Computed values

| Formula | Case | Functional | Remark | Result |
|---|---|---|---|---|
| bcc Mo Σ11 (332)[11̄0] symmetric tilt grain boundary containing Bi | areal solute density 1/0.93 nm⁻² | RPBE | only its sign in r2SCAN was checked against measurements | Rice-Wang change in work of separation per solute atom, solute left in its as-cleaved position (negative if embrittling) -2.12 eV |
| Ru at the coincidence interface of Mo(110) with N-terminated TiN(111) | one solute atom per 0.98 nm², matched at 14:13 surface cells, rotated by 0.8°, TiN strained by 0.2% and -2.7% | RPBE | the same calculation in r2SCAN missed its lab check; an idealized interface, with no sites tried inside the TiN; the fracture surfaces are metastable | change in ideal work of separation per segregant atom, Rice-Wang thermodynamic model, segregant on the Mo fracture surface (negative if embrittling) -0.41 eV |
| Ru substituting for W at the coincidence interface of tetragonal WSi₂(110) with Ti-terminated TiN(111) | interfacial solute density of one atom per 0.71 nm², 4:9 surface cells in coincidence at 0.2°, TiN side strained by 1.2% and 0.4% | GGA-PBEsol | the same calculation in r2SCAN missed its lab check; an idealized interface, with no sites tried inside the TiN; the conductor would break within itself first | Rice-Wang change in cleavage work per impurity atom (negative when embrittling), impurity left on the WSi₂ side of the cleaved interface -0.92 eV |
| interstitial B at the coincidence interface of Al-terminated θ-CuAl2(001) with Ti(0001) | one solute atom per 1.08 nm², matched at 3:15 surface cells, rotated by 15°, Ti strained by 0.1% and -3.6% | r²SCAN | this method missed its lab check; an idealized interface, with no sites tried inside the Ti; the partner has distorted; may depend strongly on the coverage; the host has moments that may be an artifact; the interface was relaxed in a higher electronic state; a lower, rearranged form isn't counted; the conductor would break within itself first; the fracture surfaces are metastable | change in ideal work of separation per segregant atom, Rice-Wang thermodynamic model, segregant on the Ti fracture surface (negative if embrittling) 0.20 eV; solute-induced change in work of separation, with the solute on the Ti side after fracture 0.03 J/m^2 |
| Ru at the coincidence interface of Mo(110) with Ru(0001) | one solute atom per 1.05 nm², matched at 15:16 surface cells, rotated by 24.7°, Ru strained by 3% and 0.9% | r²SCAN | this method missed its lab check; an idealized interface, with no sites tried inside the Ru | change in ideal work of separation per segregant atom, Rice-Wang thermodynamic model, segregant on the Mo fracture surface (negative if embrittling) -0.20 eV; solute-induced change in work of separation, with the solute on the Mo side after fracture -0.03 J/m^2 |
| chlorine at the coincidence-lattice interface between Ru(0001) and the N-terminated (0001̄) face of wurtzite-structure AlN | interfacial solute density of one atom per 0.76 nm², 4:3 surface cells in coincidence at 30°, AlN side strained by 0.5% and 0.5% | GGA-PBEsol | the same calculation in r2SCAN missed its lab check; an idealized interface, with no sites tried inside the AlN | change in ideal work of separation per segregant atom, Rice-Wang thermodynamic model, segregant on the Ru fracture surface (negative if embrittling) -4.02 eV |
| Nb at the [11̄00](112̄3) STGB in hcp Ru (tilt axis [11̄00], boundary plane (112̄3)) | areal solute density 1/0.83 nm⁻² | RPBE | only its sign in r2SCAN was checked against measurements | Δ(2γ_int) per solute atom in the Rice-Wang model, solute at its most stable site on either fracture surface (negative = embrittling) 0.29 eV |
| Si at the fcc Cu Σ9 (114)[11̄0] symmetric tilt GB | areal solute density 1/1.08 nm⁻² | r²SCAN | only its sign was checked against measurements | Δ(2γ_int) per solute atom in the Rice-Wang model, solute at its most stable site on either fracture surface (negative = embrittling) -0.23 eV; change in the Griffith work of interfacial separation due to the solute (most stable site on either fracture surface) -0.03 J/m^2 |
| As incorporated on the Si sublattice where Si-terminated NiSi₂(111) meets Ta-terminated WC-type TaN(0001) in a coincidence lattice | interfacial solute density of one atom per 0.88 nm², 7:12 surface cells in coincidence at 10.9°, TaN side strained by -1% and -1% | RPBE | the same calculation in r2SCAN missed its lab check; an idealized interface, with no sites tried inside the TaN; the conductor would break within itself first | Rice-Wang change in cleavage work per impurity atom (negative when embrittling), impurity left on the TaN side of the cleaved interface -2.32 eV |
| Cr at the coincidence interface of Cu(111) with Si-terminated 3C-SiC(111) | one solute atom per 0.72 nm², matched at 13:9 surface cells, rotated by 13.9°, SiC strained by -1.4% and -1.4% | GGA-PBEsol | the same calculation in r2SCAN missed its lab check; an idealized interface, with no sites tried inside the SiC; the conductor would break within itself first | change in ideal work of separation per segregant atom, Rice-Wang thermodynamic model, segregant on the Cu fracture surface (negative if embrittling) 0.68 eV |
| interstitial B at the metastable form of the coincidence interface of C54 TiSi2(001) with N-terminated wurtzite AlN(000-1) | one solute atom in 0.79 nm², cells matched 4:9 at the surfaces, in-plane twist 0.1°, AlN strains 2.5% and 1.9%, abc setting ordered shortest to longest | GGA-PBEsol | the same calculation in r2SCAN missed its lab check; an idealized interface, with no sites tried inside the AlN; the clean interface may be only metastable; the conductor would break within itself first; the fracture surfaces are metastable | Rice-Wang change in cleavage work per impurity atom (negative when embrittling), impurity left on the TiSi₂ side of the cleaved interface -0.03 eV |
| Cu-for-Ta substitution at the (112̄2) twin interface in WC-type TaN | areal solute density 1/0.84 nm⁻² | r²SCAN | not checked against measurements; may not be fully relaxed; the host has moments that may be an artifact | Rice-Wang change in work of separation per solute atom, solute left in its as-cleaved position (negative if embrittling) 0.21 eV; W_sep(segregated) − W_sep(clean), as-cleaved solute position 0.04 J/m^2; segregation energy at the free surface without solute redistribution after cleavage, zero at a substitutional site in bulk TaN (negative = segregates) -2.00 eV |
| Sn at the coincidence interface of Ir(111) with N-terminated TiN(111) | one solute atom per 1.02 nm², matched at 16:13 surface cells, rotated by 13.9°, TiN strained by 0.8% and 0.8% | r²SCAN | this method missed its lab check; an idealized interface, with no sites tried inside the TiN | change in ideal work of separation per segregant atom, Rice-Wang thermodynamic model, segregant on the Ir fracture surface (negative if embrittling) -1.41 eV; solute-induced change in work of separation, with the solute on the Ir side after fracture -0.22 J/m^2 |
| Ti substituting for W at the coincidence interface of tetragonal WSi2(110) with Si-terminated 3C-SiC(111) | one solute atom per 0.71 nm², matched at 4:9 surface cells, rotated by 0.2°, SiC strained by -1.7% and -2.5% | RPBE | the same calculation in r2SCAN missed its lab check; an idealized interface, with no sites tried inside the SiC; includes a transfer of charge that parted faces wouldn't have | Rice-Wang change in cleavage work per impurity atom (negative when embrittling), impurity left on the SiC side of the cleaved interface 1.22 eV |